LiTlThTe3 (Cmcm) by r²SCAN+rVV10 → principal EFG component Vzz at the Th site -7.50 ×10²¹ V/m², η of the EFG at Th 0.88, abs(CQ) for Th 564 MHz, highest NQR transition frequency for Th 152 MHz
Cu5Al3 (Cmmm) by r2SCAN → ρλ along the worst axis 13.6 ×10⁻¹⁶ Ω m²
Bi3InO6 (R-3) by r2SCAN → electron effective mass in the ab plane 0.95 m_e, c-axis electron effective mass 2.4 m_e
C15H19ClN2OS (P-1) by r²SCAN+rVV10 → electron effective mass mn* (density of states) 3.9 m_e, conduction band effective density of states Nc at 300 K 1.9e+20 per cm³, ΔE to next CB 0.05 eV, density-of-states mass md* for holes 15 m_e, valence-band effective DOS at 300 K 1.5e+21 per cm³, energy offset between the first and second valence bands 0.05 eV
RhIr3 (Cmmm) by r2SCAN → 4d-projected electron count per Rh site in the occupied bands 8.1, Rh 4d-band center vs. EF (occupied states) -3.45 eV, 5d-projected electron count per Ir site in the occupied bands 7.8, Ir 5d-band center vs. EF (occupied states) -3.88 eV
Sr4MgIn (P4/mmm) by r2SCAN → spectral extent of optical hyperbolicity 0.00 eV, interband ε2 averaged over 800–2500 nm 31
Ba2Np3S8 (C2/m) by r²SCAN+rVV10 → magnetic moment 0.7 μB/atom
La3IrAg (P-1) by r2SCAN → average atomic basin volume of lanthanum from Bader analysis 27.2 Å³, average atomic basin volume of iridium from Bader analysis 31.2 Å³, average atomic basin volume of silver from Bader analysis 35.0 Å³
HfTa2Nb (Immm) by r2SCAN → reflectivity (450 nm) 43 %, reflectivity (550 nm) 45 %, reflectivity (633 nm) 65 %, reflectivity (650 nm) 68 %
Cs4RbAt5 (Immm) by r²SCAN+rVV10 → average atomic basin volume of cesium from Bader analysis 43.0 Å³, average atomic basin volume of rubidium from Bader analysis 32.7 Å³, average atomic basin volume of astatine from Bader analysis 71.0 Å³
Li2ZrSn3S6 (C2/m) by r2SCAN → minimum zirconium–sulfur bond distance d_min 2.57 Å, minimum lithium–sulfur bond distance d_min 2.59 Å, minimum tin–sulfur bond distance d_min 2.72 Å
La2PdGa4Al3 (P-4m2) by r2SCAN → ρλ along the worst axis 43.2 ×10⁻¹⁶ Ω m²
V2RhAu (P4/mmm) by r2SCAN → ΔHf -0.2 eV/atom
Rb2SeI4 (I4/mmm) by r²SCAN+rVV10 → minimum selenium–iodine bond distance d_min 2.83 Å, minimum rubidium–iodine bond distance d_min 3.72 Å
Eu2ZnAl7 (P4mm) by r2SCAN → spontaneous magnetization 0.80 T, spin polarisation at the Fermi level 22 %
Hf2Zr4Al3N3 (C2/c) by r2SCAN → minimum hafnium–nitrogen bond distance d_min 2.22 Å, minimum zirconium–nitrogen bond distance d_min 2.27 Å, minimum hafnium–aluminum bond distance d_min 2.94 Å
HfTi2Sn (P4/mmm) by r2SCAN → 5d-projected electron count per Hf site in the occupied bands 3.2, Hf 5d-band center vs. EF (occupied states) -1.61 eV, 3d-projected electron count per Ti site in the occupied bands 2.9, Ti 3d-band center vs. EF (occupied states) -1.25 eV, 5s-projected electron count per Sn site in the occupied bands 1.3, Sn 5s-band center vs. EF (occupied states) -8.30 eV
KHgSnBr5 (C2/c) by r²SCAN+rVV10 → calculated minimum direct band gap with spin-orbit coupling 1.78 eV
Na3RhO4 (P2/c) by r2SCAN → DOS(EF) 0.21 per eV per atom
ScCu3 (R-3m) by r2SCAN → ε2^inter(3 eV) 11, ε2^inter(5 eV) 5.9
CaF2-type platinum dialuminide by r2SCAN → elastic constant C11 192 GPa, elastic constant C12 118 GPa, elastic constant C44 49.9 GPa
V3Ru3Rh2 (Pmmm) by r2SCAN → principal EFG component Vzz at the Rh site -2.66 ×10²¹ V/m², η of the EFG at Rh 0.57
NaLiNbCl6 (P-31c) by r²SCAN+rVV10 → ΔHf -1.8 eV/atom
Cr3Pd12Au (P4/mmm) by r2SCAN → average atomic basin volume of chromium from Bader analysis 10.6 Å³, average atomic basin volume of palladium from Bader analysis 15.8 Å³, average atomic basin volume of gold from Bader analysis 17.3 Å³
Ce3Ga (Pm-3m) by r2SCAN → unscreened plasma frequency 2.83 eV, RMS Fermi velocity 2.24 ×10⁵ m/s, λ × ρ0 17.7 ×10⁻¹⁶ Ω m², current spin polarisation P -55 %
MgCo2Al3 (P4/mmm) by r2SCAN → unscreened Drude ħω_p 4.99 eV, lowest principal unscreened plasma frequency 4.84 eV, ħω of the lowest plasmon 17.11 eV, localised surface plasmon Q factor (−ε1/ε2) for 633 nm light 0.15, solar absorptance at zero transmittance 41 %, daylight transmittance of a 10 nm film 24 %
Sn5AsSe4 (I4/m) by r²SCAN+rVV10 → reflectivity (450 nm) 67 %, reflectivity (550 nm) 67 %, reflectivity (633 nm) 63 %, reflectivity (650 nm) 61 %
SrAg4Ga2 (Cmmm) by r2SCAN → DOS(EF) 0.37 per eV per atom
Mg2Ta2Ir3 (R-3m) by r2SCAN → wavelength of the dip in reflectivity 450 nm, reflectance at the local minimum of the reflection spectrum 43 %
BaInGe2 (Pnma) by r2SCAN → unscreened Drude ħω_p 2.44 eV, lowest principal unscreened plasma frequency 1.21 eV, ħω of the lowest plasmon 11.49 eV, solar absorptance at zero transmittance 47 %, daylight transmittance of a 10 nm film 19 %, spectral extent of optical hyperbolicity 0.00 eV
Ni2IrPd (P4/mmm) by r2SCAN → σ_abs/V for a small spherical nanoparticle in water at λ = 400–700 nm 10 μm²/μm³, σ_abs/V for a small spherical nanoparticle in water at λ = 700–1350 nm 1.9 μm²/μm³
Sr2Pt6GeSi (C2/m) by r2SCAN → PDOS(EF) of strontium 4d orbitals per eV per atom of Sr 0.13, PDOS(EF) of platinum 5d orbitals per eV per atom of Pt 0.19, PDOS(EF) of germanium 4s orbitals per eV per atom of Ge 0.024, PDOS(EF) of germanium 4p orbitals per eV per atom of Ge 0.31, PDOS(EF) of silicon 3p orbitals per eV per atom of Si 0.24